Simulation summary

GGA-PBEsol predicts that a P substitutional on C (P_C) in CGeSi2 in P3m1, trigonal (1 in 9) has a DOS within ~0.4 eV of E_F of 0.240 states/eV per atom.